First-principles data

r2SCAN run on Rh4Pd2Sn2B in I4/mmm finished: plasma frequency = 2.32 eV, rms Fermi velocity ⟨v_F²⟩^(1/2) = 1.97 ×10⁵ m/s, ρ0λ product = 20.4 ×10⁻¹⁶ Ω m², minimum unscreened plasma frequency = 1.80 eV, max. plasma freq. = 2.54 eV, ρ × λ (best axis) = 18.6 ×10⁻¹⁶ Ω m²
r2SCAN run on Y3Mg3RhCuAu in P-6 finished: plasma frequency = 3.39 eV, rms Fermi velocity ⟨v_F²⟩^(1/2) = 3.36 ×10⁵ m/s, ρ0λ product = 16.4 ×10⁻¹⁶ Ω m², minimum unscreened plasma frequency = 2.61 eV, max. plasma freq. = 4.56 eV, ρ × λ (best axis) = 9.13 ×10⁻¹⁶ Ω m²
r2SCAN run on MgZn2Ga8 in C2/m finished: plasma frequency = 8.53 eV, rms Fermi velocity ⟨v_F²⟩^(1/2) = 11.9 ×10⁵ m/s, ρ0λ product = 8.44 ×10⁻¹⁶ Ω m², minimum unscreened plasma frequency = 7.99 eV, max. plasma freq. = 9.03 eV, ρ × λ (best axis) = 7.81 ×10⁻¹⁶ Ω m²
r2SCAN run on Y4PtZn in F-43m finished: plasma frequency = 1.51 eV, rms Fermi velocity ⟨v_F²⟩^(1/2) = 1.62 ×10⁵ m/s, ρ0λ product = 40.6 ×10⁻¹⁶ Ω m²
r2SCAN run on Sr2Ir3AgGa4 in P-4m2 finished: plasma frequency = 3.86 eV, rms Fermi velocity ⟨v_F²⟩^(1/2) = 5.05 ×10⁵ m/s, ρ0λ product = 17.2 ×10⁻¹⁶ Ω m², minimum unscreened plasma frequency = 3.01 eV, max. plasma freq. = 4.22 eV, ρ × λ (best axis) = 14.2 ×10⁻¹⁶ Ω m²
r2SCAN run on ZrPtP in P-6m2 finished: plasma frequency = 4.50 eV, rms Fermi velocity ⟨v_F²⟩^(1/2) = 4.75 ×10⁵ m/s, ρ0λ product = 12.7 ×10⁻¹⁶ Ω m², minimum unscreened plasma frequency = 3.97 eV, max. plasma freq. = 5.42 eV, ρ × λ (best axis) = 8.58 ×10⁻¹⁶ Ω m²
r2SCAN run on ordered SrPt2Sb0.5As1.5 in P-4m2 finished: plasma frequency = 3.85 eV, rms Fermi velocity ⟨v_F²⟩^(1/2) = 4.82 ×10⁵ m/s, ρ0λ product = 18.8 ×10⁻¹⁶ Ω m², minimum unscreened plasma frequency = 2.63 eV, max. plasma freq. = 4.33 eV, ρ × λ (best axis) = 14.9 ×10⁻¹⁶ Ω m²
r2SCAN run on MoMnCo21B6 in F-43m finished: plasma frequency = 1.77 eV, rms Fermi velocity ⟨v_F²⟩^(1/2) = 1.38 ×10⁵ m/s, ρ0λ product = 25.6 ×10⁻¹⁶ Ω m², transport spin polarisation = 4 %